Computed values

1. inverse spinel Zn₂SnO₄ (P4₁22, no. 91), As_{O} center, on the 8d site with 3 Zn + 1 Sn neighbours at a mean 2.04 Å: r2SCAN (remark: the spin is unsure) unpaired electrons (charge +3) 0.0, unpaired electrons (charge +2) 1, local moment on the As atom (charge +2, in its PAW sphere) 0.35 μB
2. Si₂CN₄ (Aea2, no. 41), Mo_{C} center: r2SCAN (remark: the spin is unsure) unpaired electrons (charge +2) 0.0, unpaired electrons (charge +1) 1, unpaired electrons (charge 0) 2, unpaired electrons (charge -1) 1, unpaired electrons (charge -2) 0.0, unpaired electrons (charge -3) 1
3. normal spinel MgAl₂O₄, Agᵢ center: r2SCAN (remark: the spin is unsure; a lower state may be missing) unpaired electrons (charge +4) 1, unpaired electrons (charge +3) 2, unpaired electrons (charge +2) 1, unpaired electrons (charge +1) 0.0, unpaired electrons (charge -1) 0.0, local moment on the Ag atom (charge +4, in its PAW sphere) 0.33 μB
4. zinc blende GaP, Ba_{Ga} center: r2SCAN unpaired electrons (charge +1) 0.0, unpaired electrons (charge 0) 1, unpaired electrons (charge -1) 0.0, local moment on the Ba atom (charge 0, in its PAW sphere) 0.04 μB
5. MgZnO2 (Pmc21), Na on Zn's site, an ordered alloy: r2SCAN unpaired electrons (charge 0) 1, unpaired electrons (charge -1) 0.0
6. InAlP₂ (P-4m2, no. 115), As_{In} center: r2SCAN unpaired electrons (charge +2) 0.0, unpaired electrons (charge +1) 1, unpaired electrons (charge 0) 0.0, unpaired electrons (charge -1) 1, unpaired electrons (charge -2) 0.0, local moment on the As atom (charge +1, in its PAW sphere) 0.08 μB
7. 1T-HfS2 (P-3m1), interstitial Ti: r2SCAN+rVV10 (remark: a lower state may be missing; the spin is unsure; the guest may have taken a host atom's site) unpaired electrons (charge +4) 0.0
8. antimonselite (Sb₂Se₃), W_{Sb} center, on the 4c site with 5 Se neighbours at a mean 2.84 Å: r2SCAN+rVV10 (remark: the spin is unsure) unpaired electrons (charge -1) 2, unpaired electrons (charge -2) 3
9. MgZn₃Se₄ (P-43m, no. 215), Pᵢ center, an ordered alloy: r2SCAN (remark: the spin is unsure; a lower state may be missing) unpaired electrons (charge +1) 0.0, unpaired electrons (charge 0) 1, unpaired electrons (charge -1) 0.0, local moment on the P atom (charge 0, in its PAW sphere) 0.27 μB
10. InAl₃P₄ (P-43m, no. 215), Fe_{Al} center, an ordered alloy: r2SCAN unpaired electrons (charge +1) 4, unpaired electrons (charge 0) 5, unpaired electrons (charge -1) 4, local moment on the Fe atom (charge +1, in its PAW sphere) 3.26 μB, local moment on the Fe atom (charge 0, in its PAW sphere) 3.62 μB, local moment on the Fe atom (charge -1, in its PAW sphere) 3.25 μB